Sc₂GeN in P6₃/mmc | r²SCAN | density: 4.78 g/cm³ | energy above competing phases: 100 meV/atom | cohesive energy: 5.61 eV/atom | states at Fermi level: 0.26 per eV per atom
Nd₂O₂S in P3̄m1 | r²SCAN | density: 6.27 g/cm³ | energy above competing phases: -128 meV/atom; vs experimental value: density = 6.22 g/cm³
Ba24RuV7O40 in I-4m2 | r2SCAN+U | density: 5.77 g/cm³
Ag4HgGe2S7 in Cc | r2SCAN+rVV10 | density: 5.35 g/cm³ | energy above competing phases: 4 meV/atom | cohesive energy: 3.35 eV/atom; vs experimental value: density = 5.321 g/cm³ (monoclinic, calculated from X-ray cell)
PdTeSe in P3m1 | r2SCAN+rVV10 | density: 7.88 g/cm³ | energy above competing phases: -4 meV/atom | cohesive energy: 3.56 eV/atom | states at Fermi level: 0.43 per eV per atom
ScAsO₃ in R3m | r²SCAN | density: 3.82 g/cm³ | energy above competing phases: 31 meV/atom
ZrScC₂ in R3̄m | r²SCAN | density: 5.13 g/cm³ | energy above competing phases: 138 meV/atom | cohesive energy: 6.90 eV/atom | states at Fermi level: 0.48 per eV per atom
Ba2GeSe4 in P21/m | r2SCAN+rVV10 | density: 5.11 g/cm³ | energy above competing phases: -46 meV/atom | cohesive energy: 4.35 eV/atom
Rh3Te4 in C2/m | r2SCAN+rVV10 | density: 8.89 g/cm³ | energy above competing phases: 3 meV/atom | cohesive energy: 4.36 eV/atom | states at Fermi level: 0.41 per eV per atom
ScSnO2 in R-3m | r²SCAN | density: 5.46 g/cm³ | energy above competing phases: 124 meV/atom | cohesive energy: 5.88 eV/atom | states at Fermi level: 0.10 per eV per atom
Nb₈Ta₈C₆F in P3m1, non-spin-polarized | r²SCAN | density: 11.21 g/cm³ | cohesive energy: 7.50 eV/atom | states at Fermi level: 0.658 per eV per atom
AlGaHgO₄ in Imma | r²SCAN | density: 7.63 g/cm³ | energy above competing phases: 75 meV/atom | cohesive energy: 4.57 eV/atom
NiSc₃ in Pnma | r²SCAN | density: 3.92 g/cm³ | energy above competing phases: -5 meV/atom | cohesive energy: 4.44 eV/atom | states at Fermi level: 1.09 per eV per atom
Co₄MnTi₃ in R3̄m | r²SCAN | density: 6.97 g/cm³ | energy above competing phases: -5 meV/atom | cohesive energy: 4.93 eV/atom | states at Fermi level: 0.40 per eV per atom
Pt₈Y₃Rb in R3m | r²SCAN | density: 13.87 g/cm³ | energy above competing phases: 105 meV/atom | cohesive energy: 5.78 eV/atom | states at Fermi level: 0.70 per eV per atom
ZnCuKTe₂ in I4̄m2 | r2SCAN+rVV10 | density: 5.30 g/cm³ | energy above competing phases: 32 meV/atom | cohesive energy: 2.97 eV/atom; vs experimental value: ZnCuKTe2 (tetragonal, I4/mmm): density = 5.172 g/cm³ (X-ray density)